Simulation summary

CuNiF6 (11-20) (space group R-3, no. 148), 9.7 Å film by DFT-r2SCAN (remark: doubtful) => largest local spin magnetic moment μ_spin 2.076 μ_B
NbZr2Hf2N5 (110) (space group I4mm, no. 107), 9.0 Å film by MACE-MPA-0 (machine-learned potential) => surface energy γ 1.3 J/m²